{"formula": "monoclinic Ga₂O₃", "case": "gallium-site technetium, Ga site in a shell of 6 O, mean radius 2.00 Å, charge states +2 and +1 with net moments of 2 μB and 3 μB respectively", "xc": "HSE", "ε(+2/+1) − Ev [eV]": 0.86, "Ec − ε(+2/+1) [eV]": 3.34}
{"formula": "4H-SiC", "sg": "No. 186", "case": "carbon divacancy (V(C)–V(C)), both defects at cubic (k) sites of the C sublattice, net magnetic moment 1 μB when the charge is +1 and 0 μB when it is 0", "xc": "r²SCAN", "remark": "this method missed its lab check", "ε(+1/0) − Ev [eV]": 1.31, "Ec − ε(+1/0) [eV]": 1.30}
{"formula": "HfZrO4", "sg": "No. 2", "case": "interstitial titanium atom (Ti(i)), atomically ordered alloy", "xc": "r²SCAN with HSE06 band edges", "remark": "a lower state may be missing; less sure for a partly filled d or f shell; the host's gap may be too narrow", "ε(+3/+2) − Ev [eV]": 3.06, "Ec − ε(+3/+2) [eV]": 2.32, "ε(+2/+1) − Ev [eV]": 3.94, "Ec − ε(+2/+1) [eV]": 1.43, "ε(+1/0) − Ev [eV]": 4.58, "Ec − ε(+1/0) [eV]": 0.79}
{"formula": "isolated B adatom on an unsupported hBN monolayer", "xc": "dielectric-dependent range-separated hybrid r²SCAN", "remark": "such values missed their lab check", "ε(+1/0) − Ev [eV]": 3.15, "position of the +1/0 defect transition level relative to E_vac [eV]": -4.70, "ε(0/-1) − Ev [eV]": 5.71, "position of the 0/-1 defect transition level relative to E_vac [eV]": -2.14}
{"formula": "an adatom of O on free-standing monolayer PdSe2 (pentagonal)", "xc": "r²SCAN+rVV10+SOC", "remark": "such values missed their lab check", "ε(0/-1) − Ev [eV]": 2.01, "Ec − ε(0/-1) [eV]": -0.40, "position of the 0/-1 defect transition level relative to E_vac [eV]": -3.60}
{"formula": "free-standing ML WSi2N4 with O incorporated on an interior N lattice site", "xc": "rev-vdW-DF2", "remark": "one charge is never the lowest in HSE06 (negative U); such values missed their lab check", "ε(+1/0) − Ev [eV]": 1.41, "Ec − ε(+1/0) [eV]": 0.67, "position of the +1/0 defect transition level relative to E_vac [eV]": -3.94, "ε(0/-1) − Ev [eV]": 1.26, "Ec − ε(0/-1) [eV]": 0.82, "position of the 0/-1 defect transition level relative to E_vac [eV]": -4.09}
{"formula": "zincblende InAs", "case": "titanium substituting for indium (Ti(In))", "xc": "HSE", "remark": "spin-orbit coupling matters here, and is left out; less sure for a partly filled d or f shell; this method missed its lab check", "ε(+1/0) − Ev [eV]": 0.29, "Ec − ε(+1/0) [eV]": 0.13}
{"formula": "baddeleyite-type HfO2", "case": "magnesium substituting for hafnium (Mg(Hf)), total spin moment of 1 μB in the -1 charge state and 0 μB in the -2 charge state", "xc": "HISS", "remark": "one charge is never the lowest (negative U); this method missed its lab check", "ε(-1/-2) − Ev [eV]": 1.64, "Ec − ε(-1/-2) [eV]": 4.94}
{"formula": "Au_Mo defect in a free-standing 2H-MoS2 monolayer", "xc": "r²SCAN+rVV10+SOC", "remark": "its spin or shape changed in this method; such values missed their lab check", "ε(+2/+1) − Ev [eV]": -0.67, "Ec − ε(+2/+1) [eV]": 2.40, "position of the +2/+1 defect transition level relative to E_vac [eV]": -6.80, "ε(+1/0) − Ev [eV]": 0.37, "Ec − ε(+1/0) [eV]": 1.36, "position of the +1/0 defect transition level relative to E_vac [eV]": -5.75}
{"formula": "alpha-Al2O3", "sg": "R-3c", "case": "Fe on Al's site, in its lowest form at each charge", "xc": "r²SCAN", "remark": "not checked against measurements", "ε(+1/0) − Ev [eV]": 1.15, "rate of change with pressure of ET − EV for the (+1/0) level [meV/GPa]": 22, "pressure dependence of the (+1/0) level depth below EC, d(EC − ET)/dP [meV/GPa]": 28}
{"formula": "ZnInGaO4", "sg": "R3m", "case": "Cr on Ga's site", "xc": "DD-RSH-CAM", "remark": "less sure for a partly filled d or f shell; the host's gap may be too wide; this method missed its lab check", "ε(+1/0) − Ev [eV]": 1.90, "Ec − ε(+1/0) [eV]": 2.56}
{"formula": "hexagonal La2O3", "sg": "No. 164", "case": "oxygen self-interstitial complexed with aluminum substituting for lanthanum (O(i)–Al(La)), charge-state-specific ground-state geometry", "xc": "DD-r²SCAN", "remark": "the pair may not be bound; not checked against measurements", "ε(0/-2) − Ev [eV]": 2.37, "rate of change with pressure of ET − EV for the (0/-2) level [meV/GPa]": 24, "pressure dependence of the (0/-2) level depth below EC, d(EC − ET)/dP [meV/GPa]": -21}